Computed values

Formula & Symmetry & Case & Functional & Remark & Result \\
\hline
Ag-doped m-HfO$_{2}$ (P21/c), 6.25 cat% Ag, with 4.69% compensating O vacancies & - & zero pressure, one Hf$_{30}$Ag$_{2}$O$_{61}$ SQS & PBEsol & not checked against measurements & mean electronic dielectric constant 4.97 \\
Ga vacancy near the interface of coherently strained Al$_{0.25}$Ga$_{0.75}$N on GaN(0001) & - & 1.0 Å into GaN from interface 1, Ga-face GaN (0001) / Al$_{0.25}$Ga$_{0.75}$N, 4-fold N coordination & HSE06 & one site in one model; shallow levels aren't counted; the defect moves or rebonds away from this site & thermodynamically stable charge state for E$_{F}$ at the GaN valence band maximum 3 e; stable defect charge state at E$_{F}$ = E$_{C}$ of GaN -3 e \\
3C-SiC & F-43m & Mg on Si's site, net spin 1 μB at charge -1 and 0 μB at charge -2 & r2SCAN + one-dimensional multiphonon theory with HSE06 coupling & from an extrapolated curve; other routes probably dominate; such values missed their lab check badly, and real capture can be far faster & direct nonradiative multiphonon hole capture cross section at T = 300 K, initial charge state -2 4.2e-15 cm² \\
Cd-doped Si (Fd-3m, 7.7×10²⁰ cm⁻³, 1.56 at.% substitutional Cd) & - & periodic dopants in the neutral charge state, lattice vectors of the r2SCAN-relaxed undoped host, spin-orbit effects omitted & HSE06 on r2SCAN geometries & not checked against measurements; its carriers are neither clearly free nor bound & dopant-induced CB edge shift (host-core reference) 0.070 eV; band-unfolding weight of the CBM state 97 %; cadmium character of the conduction band edge 1.5 %; minority-minus-majority spin splitting of the conduction band minimum (CBM) 0.016 eV \\
gallium nitride & - & Mn-F pair (Mn$_{Ga}$–F$_{i}$), charge 0, spin 3/2, about Cs symmetry, nucleus: Ga with 4 N at 1.95 to 2.05 Å and 1 F at 2.04 Å, 3.15 Å from the atom with the most spin, mean of 2 alike & HSE06 & - & e²qQ/h for ⁶⁹Ga 13.6 MHz; asymmetry parameter η 0.61; spin density integrated over the atom's Voronoi cell 0.007 electrons; integrated s spin density inside the atomic PAW sphere 0.003 electrons; p-orbital spin population in the atom's PAW sphere 0.006 electrons \\
amorphous oxide with a metal composition of In:Ga:Zn = 10:1:1 & - & O atom (bonded to 3 In and 1 Zn; 3.26 Å from the defect) at an O vacancy with one H 2.6 Å away (charge -1; as H on metal; the missing O was bonded to 3 In; the metals nearest to the vacant site are In at 1.9 Å, In at 2.2 Å, In at 2.3 Å, In at 2.9 Å and Zn at 3.2 Å) & LAK on r2SCAN geometries & such values missed their lab check; a learned potential made the glass; it may ionize in a larger cell; metals trap two of the electrons, and in HSE06 such forms are almost never as stable as charge +1 & ¹⁷O C_Q -2.02 MHz \\
silicon & - & Bi-C pair (Bi$_{Si}$–C$_{i}$), M$_{tot}$ = 0 μ_B at q = +1, M$_{tot}$ = 1 μ_B at q = 0, metastable state at q = 0 & HISS & this method missed its lab check & transition level ε(+/0) measured from the VBM 0.88 eV; transition level ε(+/0) measured down from the CBM 0.55 eV \\
ruthenium substituted for nickel at the (111) twin boundary in MnP-structured NiSi & - & 0.88 solutes per nm² of boundary & PBEsol + Landauer transport & the same calculation in r2SCAN missed its lab check on pure metals' clean boundaries; may not be converged & added area-specific resistance vs. the undoped boundary 0.070 fΩ m²; RA 1.54 fΩ m²; mean electron reflection probability 48.9 %; specific Landauer conductance (per unit area) 0.3174 ×10¹⁵ S/m² \\